Task: estimate the r²SCAN result for SrCu9Si4 (I4/mcm, tetragonal).
Answer: minimum Cu–Si interatomic distance 2.41 Å, Cu–Cu nearest-neighbor distance 2.45 Å and minimum Sr–Cu interatomic distance 3.30 Å

Q: What does r²SCAN give for V5Cr4Ir (P4/mmm, tetragonal)?
A: The minimum V–Cr interatomic distance is 2.50 Å and the minimum V–Ir interatomic distance is 2.63 Å.

Q: What does r2SCAN+U give for CaMoSiO5 (C2/c, monoclinic)?
A: The minimum Si–O interatomic distance is 1.64 Å, the minimum Mo–O interatomic distance is 1.92 Å and the minimum Ca–O interatomic distance is 2.29 Å.

Task: estimate the r2SCAN+rVV10 result for RbGeI3 (Pna21, orthorhombic).
Answer: minimum Ge–I interatomic distance 2.76 Å and minimum Rb–I interatomic distance 3.70 Å

Q: What does r²SCAN give for Hf3C2 (Fddd)?
A: The minimum Hf–C interatomic distance is 2.24 Å.

Task: estimate the r2SCAN+rVV10 result for KFeZrSe3 (P21/m, monoclinic).
Answer: minimum Fe–Se interatomic distance 2.42 Å, minimum Zr–Se interatomic distance 2.70 Å and minimum K–Se interatomic distance 3.23 Å

Task: estimate the r²SCAN result for MgRhIn4 (I4/mcm, tetragonal).
Answer: minimum Mg–Rh interatomic distance 2.72 Å and minimum Rh–In interatomic distance 2.85 Å

Task: estimate the r2SCAN+rVV10 result for SrCaAsBr (R3m, rhombohedral).
Answer: minimum Ca–As interatomic distance 2.90 Å, minimum Sr–As interatomic distance 3.03 Å and minimum Ca–Br interatomic distance 3.26 Å

Task: estimate the r2SCAN+rVV10 result for Y3TeI7 (P3m1, trigonal).
Answer: minimum Y–Te interatomic distance 2.97 Å and minimum Y–I interatomic distance 3.03 Å

Q: What does r²SCAN give for Pm2ScRhO6 (P21/c, monoclinic)?
A: The minimum Rh–O interatomic distance is 2.05 Å, the minimum Sc–O interatomic distance is 2.07 Å and the minimum Pm–O interatomic distance is 2.33 Å.

Task: estimate the r²SCAN result for Hf2Pd3Pt3 (Pmmm, orthorhombic).
Answer: minimum Hf–Pt interatomic distance 2.81 Å, Pd–Pd nearest-neighbor distance 2.81 Å and minimum Pd–Pt interatomic distance 2.82 Å

Q: What does r²SCAN give for Rh2InTe (P21/c, monoclinic)?
A: The minimum Rh–Te interatomic distance is 2.58 Å and the minimum Rh–In interatomic distance is 2.67 Å.

Task: estimate the r²SCAN result for TlCuSn2S4 (Cmcm, orthorhombic).
Answer: minimum Cu–S interatomic distance 2.29 Å, minimum Sn–S interatomic distance 2.69 Å and minimum Tl–S interatomic distance 3.16 Å

Task: estimate the r²SCAN result for Ba2TaMoN5 (Cmc21, orthorhombic).
Answer: minimum Mo–N interatomic distance 1.76 Å, minimum Ta–N interatomic distance 1.83 Å and minimum Ba–N interatomic distance 2.72 Å

Q: What does r²SCAN give for ZrTiZn2 (P4/mmm, tetragonal)?
A: The minimum Ti–Zn interatomic distance is 2.70 Å and the minimum Zr–Zn interatomic distance is 2.89 Å.

Q: What does r2SCAN+rVV10 give for Au2BiSb2 (R-3m, rhombohedral)?
A: The minimum Au–Sb interatomic distance is 2.70 Å and the minimum Au–Bi interatomic distance is 3.07 Å.